First-principles data

Task: estimate the rev-vdW-DF2 result for the CH3CH2NHCH3/Ir(111) adsorption system (remark: this method missed its lab check on binding energies).
Answer: ΔG of adsorption at 200 °C and a pressure of 10 Pa, harmonic adsorbate model -0.20 eV, ΔG of adsorption at 300 °C and a pressure of 10 Pa, harmonic adsorbate model 0.07 eV and ΔG of adsorption at 400 °C and a pressure of 10 Pa, harmonic adsorbate model 0.34 eV

Task: estimate the r2SCAN+rVV10//rev-vdW-DF2 result for HCN adsorbed on Ni/Si-terminated NiSi(111) (remark: the same calculation in rev-vdW-DF2 missed its lab check on binding energies).
Answer: ΔG of adsorption at 200 °C and a pressure of 10 Pa, harmonic adsorbate model -1.10 eV, ΔG of adsorption at 300 °C and a pressure of 10 Pa, harmonic adsorbate model -0.84 eV and ΔG of adsorption at 400 °C and a pressure of 10 Pa, harmonic adsorbate model -0.57 eV

Q: What does rev-vdW-DF2 give for AlH2(N(CH3)2) on the (110) surface of molybdenum (remark: this method missed its lab check on binding energies)?
A: The ΔG of adsorption at 200 °C and a pressure of 10 Pa, harmonic adsorbate model is -1.80 eV, the ΔG of adsorption at 300 °C and a pressure of 10 Pa, harmonic adsorbate model is -1.52 eV and the ΔG of adsorption at 400 °C and a pressure of 10 Pa, harmonic adsorbate model is -1.24 eV.

Task: estimate the rev-vdW-DF2 result for SiBr2Cl2 on a tetragonal MoSi2(110) surface terminated by both Mo and Si atoms (remark: this method missed its lab check on binding energies).
Answer: ΔG of adsorption at 200 °C and a pressure of 10 Pa, harmonic adsorbate model -0.98 eV, ΔG of adsorption at 300 °C and a pressure of 10 Pa, harmonic adsorbate model -0.72 eV and ΔG of adsorption at 400 °C and a pressure of 10 Pa, harmonic adsorbate model -0.47 eV

Task: estimate the rev-vdW-DF2 result for Ru(dmbd)(CO)3 adsorbed on Al-terminated RuAl(100) (dmbd: 2,3-dimethylbutadiene) (remark: this method missed its lab check on binding energies).
Answer: ΔG of adsorption at 200 °C and a pressure of 10 Pa, harmonic adsorbate model 0.25 eV, ΔG of adsorption at 300 °C and a pressure of 10 Pa, harmonic adsorbate model 0.57 eV and ΔG of adsorption at 400 °C and a pressure of 10 Pa, harmonic adsorbate model 0.88 eV

Q: What does r2SCAN+rVV10//rev-vdW-DF2 give for BH3 adsorbed on Co(0001) (remark: the same calculation in rev-vdW-DF2 missed its lab check on binding energies)?
A: The ΔG of adsorption at 200 °C and a pressure of 10 Pa, harmonic adsorbate model is -1.26 eV, the ΔG of adsorption at 300 °C and a pressure of 10 Pa, harmonic adsorbate model is -1.02 eV and the ΔG of adsorption at 400 °C and a pressure of 10 Pa, harmonic adsorbate model is -0.77 eV.

Q: What does r2SCAN+rVV10//rev-vdW-DF2 give for the HN(CH3)2/Rh(111) adsorption system (remark: the same calculation in rev-vdW-DF2 missed its lab check on binding energies; the slab's lower magnetic state isn't used)?
A: The ΔG of adsorption at 200 °C and a pressure of 10 Pa, harmonic adsorbate model is -0.31 eV, the ΔG of adsorption at 300 °C and a pressure of 10 Pa, harmonic adsorbate model is -0.05 eV and the ΔG of adsorption at 400 °C and a pressure of 10 Pa, harmonic adsorbate model is 0.20 eV.

Task: estimate the rev-vdW-DF2 result for HMe-amd adsorbed on Si-terminated IrSi(011) (axes b < a < c) (HMe-amd: N,N'-dimethylacetamidine) (remark: this method missed its lab check on binding energies).
Answer: ΔG of adsorption at 200 °C and a pressure of 10 Pa, harmonic adsorbate model -0.82 eV, ΔG of adsorption at 300 °C and a pressure of 10 Pa, harmonic adsorbate model -0.54 eV and ΔG of adsorption at 400 °C and a pressure of 10 Pa, harmonic adsorbate model -0.26 eV

Task: estimate the optB88-vdW//rev-vdW-DF2 result for a cyclo[C(CH2CH3)CH2CH2CH2CH] adsorbate on Ni-terminated Ni2Si(100) in the δ phase (setting with b < a < c) (remark: the same calculation in rev-vdW-DF2 missed its lab check on binding energies).
Answer: ΔG of adsorption at 200 °C and a pressure of 10 Pa, harmonic adsorbate model -0.26 eV, ΔG of adsorption at 300 °C and a pressure of 10 Pa, harmonic adsorbate model 0.03 eV and ΔG of adsorption at 400 °C and a pressure of 10 Pa, harmonic adsorbate model 0.32 eV

Task: estimate the optB88-vdW//rev-vdW-DF2 result for CH3CH2CH3 adsorbed on Al-terminated θ-CuAl2(001) (remark: the same calculation in rev-vdW-DF2 missed its lab check on binding energies).
Answer: ΔG of adsorption at 200 °C and a pressure of 10 Pa, harmonic adsorbate model 0.72 eV, ΔG of adsorption at 300 °C and a pressure of 10 Pa, harmonic adsorbate model 0.93 eV and ΔG of adsorption at 400 °C and a pressure of 10 Pa, harmonic adsorbate model 1.13 eV

Q: What does RPBE//rev-vdW-DF2 give for atomic Cl on the mixed Al/Co-terminated CoAl(110) surface (remark: the same calculation in rev-vdW-DF2 missed its lab check on binding energies)?
A: The ΔG of adsorption at 200 °C and a pressure of 10 Pa, harmonic adsorbate model is -2.23 eV, the ΔG of adsorption at 300 °C and a pressure of 10 Pa, harmonic adsorbate model is -2.02 eV and the ΔG of adsorption at 400 °C and a pressure of 10 Pa, harmonic adsorbate model is -1.81 eV.

Q: What does rev-vdW-DF2 give for SiH2F2(ads) on CoSi2(111) with Si termination (remark: this method missed its lab check on binding energies)?
A: The ΔG of adsorption at 200 °C and a pressure of 10 Pa, harmonic adsorbate model is 0.87 eV, the ΔG of adsorption at 300 °C and a pressure of 10 Pa, harmonic adsorbate model is 1.08 eV and the ΔG of adsorption at 400 °C and a pressure of 10 Pa, harmonic adsorbate model is 1.29 eV.